When the band of the bend of OH bonded to Hf (one mode per cell) at the reacting site before the step O-Hf(C5H5)(NMe2)(OH)* + H2O → O-Hf(C5H5)(OH)2* + HNMe2 (earlier: HfCp(NMe2)3 binds at O-H and loses NMe2 as HNMe2, then H2O replaces the grafted group's NMe2 with OH, releasing HNMe2) on α-cristobalite SiO2(101) with 4.9 single silanols per nm² (1.6 nm² cell) is calculated with r2SCAN+rVV10 (remark: such values missed their lab check in r2SCAN+rVV10; less sure, as it couples to atoms that were held), the harm. freq. is 741 1/cm and the harmonic freq. (deuterated, H → D) is 533 1/cm.
We ran RPBE at r2SCAN's lattice on the Cu–O complex (Cu_Ga–O_As) in GaAs (charge -1, C3v symmetry, local vibrational mode: the only one, 2-fold degenerate) and found that its ω_harm (64-site cell, 1 k-point) is 389 1/cm.